* β-gallium(III) oxide, magnesium–silicon complex (MgGa–SiGa), charge 0, at a 6-fold site of Ga and a 4-fold site of Ga, C1 symmetry, local vibrational mode: the 2nd highest of 4, mainly a stretch of O-Si: RPBE at r²SCAN's lattice (remark: its lab check passed, but had no case like this) harmonic vibrational frequency 874 cm⁻¹
* CH3CH(CH3)OH* → CH3C(CH3)OH* + H* on Cp-precovered Mo(110) (2.3 Cp/nm²), slab cell with a surface area of 1.75 nm²: r²SCAN+rVV10//rev-vdW-DF2 (remark: the same calculation in rev-vdW-DF2 missed its lab check on clean surfaces' barriers) transition-state energy relative to the adsorbed reactant 1.02 eV
* Si(111)-(2×2) adatom/rest-atom model + 0.7 HF/nm² (adsorbed on the bare surface), 1.53 nm² slab cell: r²SCAN+rVV10 (remark: a rebuilt layer, which a real surface needn't reach; this method missed its lab check on level shifts) ΔV_vac relative to the unmodified surface, referenced to the bulk-like potential in the slab interior 0.05 eV
* In-Zn-O in the amorphous phase (In:Zn at. ratio 1:2), O atom (bonded to 3 In and 1 Zn; 3.14 Å from the defect) at interstitial H (charge -1; as H on metal; nearest metals Zn at 1.6 Å, Zn at 1.8 Å, Zn at 2.5 Å, In at 2.9 Å and Zn at 3.3 Å): r2SCAN meta-GGA (remark: not checked against measurements; a learned potential made the glass; usually not the lowest form at this charge; without the cell's charged background, about 0.2 eV higher per unit of positive charge; with the core hole its sign may differ) O 1s XPS binding energy shift (initial-state approximation) referenced to the mean of all O sites in the defect-free film 0.04 eV, initial-state O 1s core-level binding energy shift relative to the same atom in the defect-free structure 0.08 eV
* HfZrO4 (HZO) (Pc, No. 7), fluorine–gallium complex (FO–GaHf), polar orthorhombic phase, Hf and Zr in alternate (001) planes, charge -1, spin 1/2, on the O site with 2 Hf and 1 Zr at a mean 2.11 Å, about C1 symmetry, nucleus: F with 1 Hf at 2.07 Å and 1 Zr at 2.20 Å, part of the defect, 2.54 Å from the atom with the most spin: HSE06 hybrid DFT (remark: this charge is never the stable one) site spin magnetisation (Voronoi-cell integration) 0.039 electrons, s-projected spin magnetization within the atom's PAW sphere 0.003 electrons, l = 1 component of the spin population in the atom's PAW sphere 0.011 electrons
* 2H-WS2 (P63/mmc), N on S's site, net spin 1 μB at charge 0 and 0 μB at charge -1: r2SCAN meta-GGA (remark: depends on the cell's size; such values missed their lab check) emission FWHM at 0 K for electron capture in charge state 0 0.04 eV, full width at half maximum of the emission band at 0 K for hole capture at charge -1 0.04 eV
* m-hafnia, aluminum–calcium complex (AlHf–CaHf), charge state -3: r2SCAN meta-GGA (remark: such values missed their lab check) O 1s binding energy shift from the defect-free crystal in the initial-state approximation, for one atom 3.2 Å from the defect centre (lower value of 2 site types at this distance) -1.07 eV, initial-state ΔE_B(O 1s) w.r.t. perfect crystal (one atom at r = 3.2 Å from defect center, higher-valued of 2 site types at this r) -0.84 eV, O 1s E_B(defective) − E_B(pristine) in the initial-state picture for an atom 3.4 Å from the defect centre -1.46 eV, O 1s E_B(defective) − E_B(pristine) in the initial-state picture for an atom 3.5 Å from the defect centre -0.76 eV, O 1s binding energy shift from the defect-free crystal in the initial-state approximation, for one atom 3.9 Å from the defect centre (lower value of 2 site types at this distance) -0.91 eV, initial-state ΔE_B(O 1s) w.r.t. perfect crystal (one atom at r = 3.9 Å from defect center, higher-valued of 2 site types at this r) -0.56 eV
* alpha-Al2O3 (R-3c), Ga on Al's site next to a vacancy of O, net spin 0 μB at charge 0 and 1 μB at charge -1: DD-r²SCAN (remark: from an extrapolated curve; such barriers missed their lab check, and real ones can be far lower) classical barrier to electron trapping by the defect in charge state 0, from configuration-coordinate curves 0.01 eV
* gaseous Ge(tBu)Cl3, name: (tert-butyl)trichlorogermane: G0W0@ωB97X-D3(BJ)//ωB97X-D3(BJ) binding energy of the occupied level numbered 7 from the HOMO, degenerate sets counted once 13.8 eV, binding energy of the occupied level numbered 8 from the HOMO, degenerate sets counted once 14.5 eV, binding energy of the occupied level numbered 9 from the HOMO, degenerate sets counted once 15.7 eV, binding energy of the occupied level numbered 10 from the HOMO, degenerate sets counted once 16.0 eV, binding energy of the occupied level numbered 11 from the HOMO, degenerate sets counted once 17.5 eV, binding energy of the occupied level numbered 12 from the HOMO, degenerate sets counted once 19.4 eV
* near-interface W_Ga plus H in an a-SiO2/a-InGaZnO4 stack, within non-crystalline InGaZnO4, 0.3 Å from interface no. 1: HSE06 hybrid DFT (remark: one site in one model; the passivant doesn't stay bonded at the defect; its depth differs with its charge; this method missed its lab check) A_iso(183W) of the atom with the highest spin population, q = +3 -87.4 MHz
* rutile germania, boron interstitial (B(i)), q = +3, n_def = 1 × 10²⁰ cm⁻³, no scattering by free carriers: r²SCAN + T-matrix and Boltzmann transport (remark: this method missed its lab check on dopants that give free carriers; the defect's scattering is probably a little low) ⟨τ_ph-def⁻¹⟩ at 1.5 THz 0.95 ns⁻¹, ⟨τ_ph-def⁻¹⟩ at 2 THz 3.1 ns⁻¹, ⟨τ_ph-def⁻¹⟩ at 3 THz 19 ns⁻¹, ⟨τ_ph-def⁻¹⟩ at 4 THz 95 ns⁻¹, ⟨τ_ph-def⁻¹⟩ at 6 THz 120 ns⁻¹, ⟨τ_ph-def⁻¹⟩ at 8 THz 130 ns⁻¹
* single manganese adatom at an A-type step, with its square microfacet, on Zn(0001): transition-state theory on r²SCAN+rVV10 (remark: this method missed its lab check on barriers; the adatom is metastable, as it's lower once it enters or rearranges the surface; the prefactor is assumed, and may be tenfold off; only a scale, as the barrier is under 3 kT) intralayer hop rate per path on the terrace, 100 °C 2.2e+11 s⁻¹, intralayer hop rate per path on the terrace, 250 °C 4.5e+11 s⁻¹, intralayer hop rate per path on the terrace, 400 °C 6.7e+11 s⁻¹
* InAl3As4 (P-43m, No. 215), nickel-for-aluminum substitution (NiAl), atomically ordered alloy, growth limit most favourable to defect formation, nickel and aluminum chemical potentials of -0.36 and -1.02 eV, respectively, measured from the elements: r²SCAN with HSE06 band edges (remark: not converged with the cell's size; not checked against measurements) formation energy (charge +1, Fermi level at VBM) 1.75 eV
* cubic Y2O3 (Ia-3), Fe on Y's site, on the Y site with 6 O neighbours at a mean 2.28 Å, net spin 4 μB at charge +1 and 5 μB at charge 0: HISS (remark: such barriers missed their lab check, and real ones can be far lower) classical barrier to electron trapping by the defect in charge state +1, from configuration-coordinate curves 2.00 eV
* Rh (rhodium metal) (Fm-3m, No. 225), substitutional-interstitial Cu-N pair (Cu on the Rh site), 108-atom host supercell: PBEsol on rescaled r²SCAN geometries (remark: not checked against measurements) binding energy of the lowest-energy configuration found (positive = attractive) 0.180 eV
* monoclinic zirconium dioxide, lithium-for-zirconium substitution (LiZr), charge state -3, C1 symmetry: RPBE at r²SCAN's lattice shortest Li–O bond length at the defect 1.960 angstrom